Simulation summary

the reaction IrH(PF3)4(g) + AlH(CH3)2(g) → IrAl(s) + 4 PF3(g) + 2 CH4(g) by optB88-vdW//rev-vdW-DF2 (remark: this method missed its lab check, putting depositions too far uphill) -> E_elec(products) − E_elec(reactants) -1.53 eV, Gibbs free energy of reaction at 200 °C and 1 bar partial pressure of each gas -4.18 eV, Gibbs free energy of reaction at 300 °C and 1 bar partial pressure of each gas -4.71 eV, Gibbs free energy of reaction at 400 °C and 1 bar partial pressure of each gas -5.23 eV
GaF3(01-12) slab with one more GaF3 unit, reaction Ga* + 3 F* + Hacac(g) → GaF2(acac)(g) + HF(g) at the added Ga atom (originally bonded to 6 F), cell area 2.01 nm² by RPBE//r2SCAN+rVV10 (remark: r2SCAN+rVV10 missed its lab check on which materials etch) -> total reaction energy per atom removed 0.22 eV
reaction HF* → F* + H* on Al-terminated θ-CuAl2(001) precovered with 10.9 F per nm², A = 1.46 nm² by rev-vdW-DF2 (remark: the layer has a lower arrangement that the search missed; the barrier may be too high, as the path starts above the reactants' lowest state; the surface itself rearranges; counts from the reactant's rearranged layer; the top may be too high, as its layer is in a higher form than the reactant's; the search may have missed a lower arrangement of the layer; may include a further rebuilding of the surface; the saddle is mainly another motion than the bond's breaking) -> fluorine-hydrogen distance in the activated complex (bond being broken) 0.95 Å, imaginary frequency of the transition state (magnitude, rigid slab) 48 cm^-1, ZPVE correction to the forward barrier height -0.03 eV
reaction CoCp(CO)* → Co(Cp)* + CO* on Co(0001) by optB88-vdW//rev-vdW-DF2 (remark: the same calculation in rev-vdW-DF2 missed its lab check; the saddle has no imaginary mode on a rigid slab; the barrier may be far too high, as the path may not begin at the reactant's lowest pose; an earlier saddle may be higher) -> barrier height from the adsorbed reactant to the transition state 0.88 eV
stepped Ru(10-15) with one Ru atom at a depth of 3.9 Å replaced by Hf by r2SCAN+rVV10 on rescaled rev-vdW-DF2 geometries (remark: the same calculation in rev-vdW-DF2 missed its lab check on pure metals) -> substitutional energy of Hf at the Ru site (μ_Hf and μ_Ru from the pure solids) -1.00 eV
the reaction Ta(NH2)* → Ta(NH)* + H* on N-terminated ε-TaN(10-11) by RPBE//rev-vdW-DF2 -> barrier height from the adsorbed reactant to the transition state 1.01 eV
gas-phase oxidative addition of SiH2Cl2 to RhCl(CO)2 to form Rh(SiH2Cl)Cl2(CO)2 by CCSD(T)//ωB97X-D3(BJ) (remark: the same calculation in ωB97M-V missed its lab check on activation energies; its basis overbinds saddles with such heavy atoms, so the barrier is probably too low) -> 298 K activation enthalpy for the singlet channel measured from the separated-reactant asymptote -27.8 kJ mol⁻¹
5-cation-layer unsupported (011) slab of polar Pmn2_1 HfO2, indexed on a 3.4 × 5.1 × 3.8 Å cell, 1×2 cell, with 1 × (O²⁻ added on the positive face and O²⁻ taken off on the negative face) per 87 Å² cell by one-shot HSE06 on r2SCAN+rVV10 orbitals and geometries (remark: not checked against measurements) -> bulk energy difference ΔE, parent phase minus monoclinic (P21/c) phase 136.2 meV per cation
isolated neutral Fe–Rb atom pair, screened-to-unscreened ratio of the internuclear potential, for the lowest state found by scalar-relativistic r2SCAN (remark: not checked against measurements) -> φ(r = 0.25 Å) 0.179, φ(r = 0.3 Å) 0.142, φ(r = 0.35 Å) 0.110, φ(r = 0.4 Å) 0.0865, φ(r = 0.45 Å) 0.0695, φ(r = 0.5 Å) 0.0568
SiO2 on Si(001), Si dangling bond (backed by three Si, a model of the Pb1 centre) near the interface, 0.7 Å into the Si from interface 2 by r2SCAN meta-GGA (remark: one site in one model; the same calculation in HSE06 failed its lab check) -> effective correlation energy U_eff at charge state 0 1.07 eV
amorphous SiO2 with one OH group to six Si (modelled as Si36O75H6), reaction Si-OH + HCl → Si-Cl + H2O of one molecule with one Si-OH bond, at one 1.62 Å bond picked for a low product, with the attacked Si bonded to 4 O, and the leaving O to 1 H and 1 Si at an angle of 124° to the bond, at the transition state by r2SCAN+rVV10 (remark: the glass is a bond-switching model) -> imaginary frequency ω_i of the unstable mode in an otherwise rigid glass 71 cm^-1, separation between the Si under attack and the departing O 1.79 Å, distance between the attacked Si and the Cl of the molecule 2.57 Å, interatomic distance between the reacting molecule's Cl and the migrating H 1.92 Å, d(O_leaving–H_transferred) 1.01 Å
amorphous InGaZnO4 of low density (5.24 g/cm³), In atom (neighbours O at 2.12, 2.15, 2.16 and 2.25 Å; H at 1.86 Å; nearest metal Zn at 2.97 Å; 1.86 Å from the defect) at an O vacancy holding one H (charge +1; as H on metal; the missing O was bonded to 2 In and 1 Zn; nearest metals In at 2.0 Å, In at 2.1 Å, Zn at 2.2 Å, Zn at 3.1 Å and Ga at 3.2 Å) by r2SCAN meta-GGA (remark: not checked against measurements; a learned potential made the glass; without the cell's charged background, about 0.2 eV higher per unit of positive charge; with the core hole its sign may differ) -> In 1s binding energy shift in the initial-state approximation, relative to the In mean in the pristine film 0.64 eV, initial-state In 1s core-level binding energy shift relative to the same atom in the defect-free structure 0.48 eV
the gas-phase dissociative ionization e⁻ + Ni(EtCp)H → NiH + EtCp⁺ + 2 e⁻ by ωB97M-V//ωB97X-D3(BJ) (remark: not checked against measurements; a ground state's spin is unsure) -> thermochemical threshold at 0 K 10.59 eV
coherent, periodic (111) multilayer of perovskite-phase SrTiO3 and BaTiO3, alternating layers 3 and 1 cation planes thick, no external stress, P1 structure, pseudocubic setting with a ≤ b ≤ c by DFT-LDA (remark: the same calculation in PBEsol on the r2SCAN+rVV10 structure missed its lab check) -> high-frequency dielectric constant along a 6.36, ε^∞_bb 6.36, high-frequency dielectric constant along c 6.33
gas-phase reaction (CH3)2NNH2 → CH3NNH2 + CH3 by rev-vdW-DF2//PBE0-D3(BJ) (remark: not checked against measurements) -> molar reaction enthalpy at 298 K 256.4 kJ mol⁻¹
non-crystalline Al2O3 with 7.2 surface OH groups per square nanometer, reaction O-H* + MoCl5 → O-MoCl4* + HCl at a full inhibitor layer of benzenethiol (bound by PhSH + OH* → C6H5S* + H2O; 2.7 per nm²), less one molecule per cell,, 1.11 nm² supercell, gas pressure 10 Pa by transition-state theory on r2SCAN+rVV10 (remark: not checked against measurements; one patch of a glass that a learned potential made; the slab has a lower form; with estimated vibrations) -> log10(ν / s⁻¹) of the reaction out of the adsorbed state at 400 °C 13.2, log10(k/s⁻¹) from the adsorbed state at 400 °C 2.8
an O vacancy with added H near the interface of amorphous Al2O3 on amorphous InGa3Zn2O8, 2.0 Å into the amorphous Al2O3 from interface 1 by r2SCAN meta-GGA (remark: one site in one model; includes a wider rearrangement of the stack; an unsure charge correction; a lower structure may be missing; the passivant doesn't stay bonded at the defect; not checked against measurements) -> E_bind (> 0 if bound) relative to interstitial H 4.1 Å into amorphous Al2O3, E_F at VBM (a-InGa3Zn2O8) 1.10 eV, E_bind (> 0 if bound) relative to interstitial H 4.1 Å into amorphous Al2O3, E_F at CBM (a-InGa3Zn2O8) 1.10 eV
free-standing Hf0.5Zr0.5O2 slab (parent phase: tetragonal P42/nmc, orientation: (112), cation layers: 4), Miller indices referred to a 3.6 × 3.6 × 5.2 Å cell, alternating Hf and Zr planes, clean surface by r2SCAN+rVV10 (remark: not checked against measurements; the film left that phase as it relaxed, and what it became depends on the search) -> avg. cation Bader charge, cation layer no. 1 from surface, avg. of both faces 2.60 e, avg. cation Bader charge, cation layer no. 2 from surface, avg. of both faces 2.62 e
aqueous [Bi(C2H8N2)(H2O)5]³⁺, distorted pentagonal bipyramidal, singlet, ligand bound by 2 amine N; ligand, in any protonation state: ethylenediamine by ωB97M-V/SMD//B3LYP-D4 with no outer waters -> lowest Wiberg bond order from Bi to the ligand's amine N 0.45, highest Wiberg bond order from Bi to the ligand's amine N 0.48, lowest Bi–O(H2O) WBI 0.16, highest Wiberg bond index (WBI) between Bi and a coordinated water molecule 0.26
TiO2 (anatase, 16 f.u.) with 2 of the Ti sites occupied by Sc and 1 of the O sites vacant, lowest-energy configuration found, zero stress, space group Pm by DFT (PBEsol) (remark: not checked against measurements) -> computed band-gap energy 2.29 eV
gas-phase dissociation SiH2(OSiMe3) → SiH2 + OSiMe3 by ωB97M-V//ωB97X-D3(BJ) (remark: not checked against measurements) -> BDE at 0 K 4.35 eV
HF on fluorinated cubic bixbyite Y2O3(111) at 9.3 F nm⁻², coverage 0.52 per nm², reacted: split into F (on Y) and H (on O), 1 F-H bond opened by HSE06-D3//r2SCAN+rVV10 (remark: not checked against measurements; one of several forms of this termination; other products may be lower) -> energy change on reactive adsorption of the gas-phase molecule (negative if exothermic) -1.53 eV
gas-phase dissociative electron attachment e⁻ + MoMe(CO) → Mo(CO) + CH3⁻ by ωB97M-V//ωB97X-D3(BJ) (remark: not checked against measurements) -> thermochemical threshold at 0 K 2.66 eV
NbF5 + SiCl2 → Nb(SiCl2F)F4 (insertion, gas phase) by r2SCAN-D4//ωB97X-D3(BJ) (remark: the same calculation in ωB97M-V missed its lab check on transition metals' reaction enthalpies) -> ΔH of reaction at 298 K -124.4 kJ mol⁻¹
CO adsorbed on hydroxylated rutile SnO2(110), with 4.7 terminal OH and 4.7 bridging OH per nm², coverage 0.78 per nm², reacted: CO2 (with O from the surface, unbound) by RPBE-D3//r2SCAN+rVV10 (remark: not checked against measurements; electrons probably enter the slab's conduction band, so it's sensitive to the cell and method; depends on the slab's thickness; other products may be lower) -> energy change on reactive adsorption of the gas-phase molecule (negative if exothermic) -0.43 eV
Cu2HfIn (No. 225), at the r2SCAN equilibrium geometry by HSE06 hybrid DFT -> Sharvin conductance per unit area through the (001) plane 0.553 ×10¹⁵ S/m², Sharvin conductance per unit area through the (110) plane 0.588 ×10¹⁵ S/m², Sharvin conductance per unit area through the (111) plane 0.626 ×10¹⁵ S/m²
interstitial Zn in densified vitreous SiO2, total charge +2, E_F halfway between the band edges, sample mean over cells with the metal at each cell's lowest-energy site by r2SCAN+rVV10 on r2SCAN geometries (remark: not checked against measurements; the glass is a bond-switching model) -> formation energy with μ_Zn = E(bulk Zn) 2.28 eV, E_sol (ref. free Zn atom) 0.60 eV
isolated neutral Ga–Nb atom pair, lowest state found, E(AB) − E(A) − E(B) by scalar-relativistic PBE0 (remark: not checked against measurements) -> interaction potential at an internuclear distance of 0.3 Å 8110.7 eV, interaction potential at an internuclear distance of 0.35 Å 5467.8 eV, interaction potential at an internuclear distance of 0.4 Å 3785.3 eV, interaction potential at an internuclear distance of 0.45 Å 2702.2 eV, interaction potential at an internuclear distance of 0.5 Å 1993.7 eV, interaction potential at an internuclear distance of 0.6 Å 1073.7 eV
the reaction NH3* + Cl* → NH2* + HCl* on Al/Sc-terminated Al3Sc(111) by optB88-vdW//rev-vdW-DF2 (remark: the same calculation in rev-vdW-DF2 missed its lab check) -> transition-state energy relative to the separately adsorbed reactants 1.52 eV
bond-breaking step MoOCl4* → MoCl4* + O* on hydrogen-precovered molybdenum (110), 5.3 H nm⁻², A = 1.12 nm² by r2SCAN+rVV10//rev-vdW-DF2 (remark: the same calculation in rev-vdW-DF2 missed its lab check on clean surfaces' barriers; an adsorbed state may be short-lived; it may split as it lands; the saddle has no imaginary mode on a rigid slab) -> barrier height from the adsorbed reactant to the transition state 0.00 eV
Ga(CH3)3 + HCl → Ga(CH3)2Cl + CH4 (gas-phase protonolysis) by ωB97X-D3(BJ) -> singlet TS entropy relative to isolated reactants (T = 298 K, p = 1 bar) -138.5 J/(mol K), zero-point energy correction to the activation enthalpy from separated reactants (singlet pathway) 2.2 kJ mol⁻¹
β-Si3N4(0001) surface with 6.0 OH and 6.0 NH groups per nm², etch step (*N)2(*NH)SiF + HF(g) + H2O(g) → (*N)(*NH)SiF2 + *NH + H2O(g) (HF breaking the Si-N back bond (to *N), with H2O as the proton's relay), cell area 1.50 nm² by ωB97M-V//r2SCAN+rVV10 with a CCSD(T) cluster correction (remark: not checked against measurements; the surface is metastable, as it has a lower form) -> coadsorption energy of the two molecules before reaction (negative = bound) -1.01 eV, net reaction energy including product desorption, relative to the separated reactants 0.00 eV, energy change from the separated reactants to the products as adsorbed, desorption not included -0.51 eV